Calculated properties

Crystal	Symmetry	System	Theory	Surface formation energy [J/m2]
Ba$_3$Gd$_2$O$_7$	I4/mmm	(103) facet	r²SCAN	0.6
B-Ta$_2$O$_5$	-	(010) facet	r²SCAN	1.2